Simulation summary

Compound, Functional, Magnetic moment [μB per atom]
wurtzite CdTe, DFT (r2SCAN), 0.00